[PBE+D3(BJ)] AlCu in Pm-3m (remark: doubtful: it includes the strain energy of another functional's geometry): energy relative to the C2/m phase = 47.01 meV/atom
[DFT-LDA] MgZnO2 in P3m1 (remark: doubtful: it includes the strain energy of another functional's geometry): energy relative to the C2/m phase = 13.33 meV/atom
[SevenNet-0 (machine-learned potential)] γ-yttrium disilicate: energy relative to the C2/m phase = 0.60 meV/atom
[CHGNet 0.3.0 (machine-learned potential)] tetragonal aluminum tantalate in I41md: energy relative to the C2/m phase = 31.11 meV/atom
[DFT (PBEsol)] orthorhombic tungsten diphosphide in Cmc21 (remark: doubtful: it includes the strain energy of another functional's geometry): energy relative to the C2/m phase = -5.10 meV/atom
[r2SCAN+rVV10] trigonal Se in P3221 (remark: doubtful: it relaxed to a cell whose proportions differ from the given one's by over 8%): energy relative to the C2/m phase = -187.6 meV/atom
[r2SCAN+rVV10] ilmenite-type zinc metasilicate in R-3 (remark: doubtful: it includes the strain energy of another functional's geometry): energy relative to the C2/m phase = -93.88 meV/atom
[SCAN] tetragonal HZO in I41/a (remark: doubtful: it includes the strain energy of another functional's geometry): energy relative to the C2/m phase = -8.63 meV/atom